Calculated properties

According to r2SCAN+rVV10//rev-vdW-DF2, solid Gd(iPr-guan)3 (P-1 molecular crystal with 2 formula units in the primitive unit cell) (remark: the same calculation in rev-vdW-DF2 missed its lab check on differences between like compounds; melting and decomposition are ignored) has a vapour pressure at 25 °C expressed as log₁₀(p/Pa) of -8.6, a vapour pressure at 150 °C expressed as log₁₀(p/Pa) of -0.6, a vapour pressure at 200 °C expressed as log₁₀(p/Pa) of 1.4, a vapour pressure at 250 °C expressed as log₁₀(p/Pa) of 3.0 and a T_sub(P_vap = 1 Torr) of 494 K.
According to rev-vdW-DF2, solid Ti(C5H4SiMe3)(C7H7) (C5H4SiMe3 has SMILES C[Si](C)(C)c1cc[cH-]c1, C7H7 has SMILES C1=CC=C[CH-]C=C1) (molecular crystal, SG P21/c, 4 f.u./primitive cell, hypothetical packing modeled on the Zr analog) (remark: this method missed its lab check on differences between like compounds; melting and decomposition are ignored; this method overstates metal-organics' vapor pressures, on average over tenfold; this functional's sublimation energies depend on the pseudopotentials) has a vapour pressure at 25 °C expressed as log₁₀(p/Pa) of -2.2, a vapour pressure at 75 °C expressed as log₁₀(p/Pa) of 0.5, a vapour pressure at 125 °C expressed as log₁₀(p/Pa) of 2.4, a vapour pressure at 175 °C expressed as log₁₀(p/Pa) of 4.0 and a T_sub(P_vap = 1 Torr) of 389 K.
At the PBE0-D4//rev-vdW-DF2 level, solid Zn(tmeda)(C8H4F3O2S)2 (C8H4F3O2S has SMILES O=C(C=C([O-])C(F)(F)F)c1cccs1) (P21/c molecular crystal with 4 formula units in the primitive unit cell) (remark: the same calculation in rev-vdW-DF2 missed its lab check on differences between like compounds; melting and decomposition are ignored; this method overstates metal-organics' vapor pressures, on average over tenfold; a very soft mode may overstate the entropy and pressure) shows a vapour pressure at 25 °C expressed as log₁₀(p/Pa) of -4.8, a vapour pressure at 150 °C expressed as log₁₀(p/Pa) of 2.3, a vapour pressure at 200 °C expressed as log₁₀(p/Pa) of 4.0, a vapour pressure at 250 °C expressed as log₁₀(p/Pa) of 5.4 and a T_sub(P_vap = 1 Torr) of 420 K.
According to r2SCAN+rVV10//rev-vdW-DF2, solid Zr(C7H7)(C5H4Me) (C7H7 has SMILES C1=CC=C[CH-]C=C1) (molecular crystal, space group P21/c, 4 formula units per primitive cell) (remark: the same calculation in rev-vdW-DF2 missed its lab check on differences between like compounds; melting and decomposition are ignored; a very soft mode may overstate the entropy and pressure) has a vapour pressure at 25 °C expressed as log₁₀(p/Pa) of -2.7, a vapour pressure at 75 °C expressed as log₁₀(p/Pa) of -0.1, a vapour pressure at 125 °C expressed as log₁₀(p/Pa) of 1.9, a vapour pressure at 175 °C expressed as log₁₀(p/Pa) of 3.4 and a T_sub(P_vap = 1 Torr) of 404 K.